formula & symmetry & system & method & remark & result \\
\hline
TaAlPb$_2$O$_6$ & Fm-3m & keeping the Ba$_2$AlTaO$_6$ lattice & HSE06 & - & calculated band gap 3.79 eV \\
TaSi & Pnma & -0.5% axial strain in the [001] direction & HSE06 & - & volume 15.1 Å³/atom \\
CaS$_2$ & Immm & - & LDA & - & formation energy -1.47 eV/atom \\
SrGeN$_2$ & I-42d & - & r²SCAN & - & lattice constant a 5.657 Å; lattice constant c 7.192 Å; density 5.433 g/cm³; mean distance to the nearest neighbour 2.057 Å \\
CeRbS$_2$ & R-3m & - & MACE-MPA-0 (machine-learned potential) & without LO-TO splitting & highest zone-center phonon frequency 230 cm-1 \\
HgMgNa$_2$F$_6$ & R3 & [1-100] axis strained by +1%, remaining dimensions unchanged & GW (G₀W₀@PBE) & - & calculated band gap 6.02 eV \\
Ca2La2Ru & P4/mmm & - & PET-OMat-S (machine-learned potential) & - & bulk modulus 35 GPa \\
Ag$_4$CaBaS$_4$ & C2/m & - & optB88-vdW & - & volume 22.6 Å³/atom \\